layer of I adatoms on the Al-terminated (001) surface of θ-phase CuAl2 (slab cell with a surface area of 1.46 nm²) was studied in rev-vdW-DF2 (remark: not checked against measurements; the surface itself rearranges), where its mean formation energy per adsorbate (7.5 per nm², against I2(g)) equals -1.41 eV and its mean formation energy per adsorbate (8.2 per nm², against I2(g)) equals -1.35 eV. an adlayer of atomic Ni on Si-terminated NiSi2(111) (1.15 nm² cell) was studied in optB88-vdW//rev-vdW-DF2 (remark: not checked against measurements; the surface itself rearranges; may be far too high, as forms that rebuild the surface were set aside), where its mean formation energy per adsorbate (23.4 per nm², against Ni(s)) equals -0.03 eV. O-covered NiAl(110) surface with Al/Ni termination (atomic O adlayer) (slab cell with a surface area of 0.94 nm²) was studied in RPBE//rev-vdW-DF2 (remark: not checked against measurements; the surface itself rearranges; at best metastable in rev-vdW-DF2; may be far too high, as forms that rebuild the surface were set aside), where its mean formation energy per adsorbate (14.9 per nm², against O2(g)) equals -2.72 eV. an adlayer of acac on Ir(211) (1.09 nm² cell, acac: acetylacetonate) was studied in optB88-vdW//rev-vdW-DF2 (remark: not checked against measurements; a forced packing, past saturation), where its mean formation energy per adsorbate (4.6 per nm², against CH4(g), H2O(g) and H2(g)) equals 4.62 eV. Within rev-vdW-DF2, an adlayer of Me-amd on Si-terminated CoSi2(111) (1.49 nm² cell, Me-amd: N,N'-dimethylacetamidinate) (remark: not checked against measurements; at best metastable in rev-vdW-DF2; a forced packing, past saturation) is found to have a mean formation energy per adsorbate (4.7 per nm², against CH4(g), NH3(g) and H2(g)) of 4.44 eV. Si-terminated tetragonal MoSi2(112) with an adlayer of I atoms (slab cell with a surface area of 1.24 nm²) was studied in rev-vdW-DF2 (remark: not checked against measurements), where its mean formation energy per adsorbate (0.8 per nm², against I2(g)) equals -1.60 eV, its mean formation energy per adsorbate (1.6 per nm², against I2(g)) equals -1.57 eV, its mean formation energy per adsorbate (3.2 per nm², against I2(g)) equals -1.52 eV and its mean formation energy per adsorbate (4.8 per nm², against I2(g)) equals -1.47 eV. Within RPBE//rev-vdW-DF2, an adlayer of CN on the Al termination of Al3Ti(110) (slab cell with a surface area of 1.4 nm²) (remark: not checked against measurements; the surface itself rearranges; lies above a mixture of thinner and denser layers in rev-vdW-DF2) is found to have a mean formation energy per adsorbate (5.7 per nm², against CH4(g), NH3(g) and H2(g)) of 2.69 eV. Within r2SCAN+rVV10//rev-vdW-DF2, BH overlayer on Rh(111) (slab cell with a surface area of 1.01 nm²) (remark: the slab's lower magnetic state isn't used) is found to have a mean formation energy per adsorbate (15.9 per nm², against BH3(g) and H2(g)) of -2.00 eV, a mean formation energy per adsorbate (17.9 per nm², against BH3(g) and H2(g)) of -1.80 eV, a mean formation energy per adsorbate (19.9 per nm², against BH3(g) and H2(g)) of -1.64 eV and a mean formation energy per adsorbate (23.8 per nm², against BH3(g) and H2(g)) of -1.33 eV. Within optB88-vdW//rev-vdW-DF2, an adlayer of atomic N on Si/Ti-terminated C54-TiSi2(131) (axes a < b < c) (1.11 nm² cell) (remark: not checked against measurements; the surface itself rearranges; lies above a mixture of thinner and denser layers in rev-vdW-DF2) is found to have a mean formation energy per adsorbate (7.2 per nm², against N2(g)) of -1.25 eV, a mean formation energy per adsorbate (9.0 per nm², against N2(g)) of -1.18 eV, a mean formation energy per adsorbate (10.9 per nm², against N2(g)) of -1.24 eV, a mean formation energy per adsorbate (12.7 per nm², against N2(g)) of -1.22 eV and a mean formation energy per adsorbate (14.5 per nm², against N2(g)) of -1.22 eV. CH2CHCH2 overlayer on Mo(110) (slab cell with a surface area of 1.12 nm²) was studied in r2SCAN+rVV10//rev-vdW-DF2, where its mean formation energy per adsorbate (0.9 per nm², against CH4(g) and H2(g)) equals 1.22 eV, its mean formation energy per adsorbate (1.8 per nm², against CH4(g) and H2(g)) equals 1.22 eV, its mean formation energy per adsorbate (2.7 per nm², against CH4(g) and H2(g)) equals 1.24 eV, its mean formation energy per adsorbate (3.6 per nm², against CH4(g) and H2(g)) equals 1.43 eV, its mean formation energy per adsorbate (4.5 per nm², against CH4(g) and H2(g)) equals 1.83 eV and its mean formation energy per adsorbate (5.3 per nm², against CH4(g) and H2(g)) equals 2.27 eV. Within RPBE//rev-vdW-DF2, an adlayer of atomic O on Si-terminated IrSi(011) (axes b < a < c) (slab cell with a surface area of 1.57 nm²) (remark: not checked against measurements) is found to have a mean formation energy per adsorbate (0.6 per nm², against O2(g)) of -1.89 eV. Within RPBE//rev-vdW-DF2, an adlayer of CHC on Si-terminated Mo5Si3(110) (1.01 nm² cell) (remark: not checked against measurements; the surface itself rearranges; lies above a mixture of thinner and denser layers in rev-vdW-DF2) is found to have a mean formation energy per adsorbate (6.0 per nm², against CH4(g) and H2(g)) of 3.99 eV.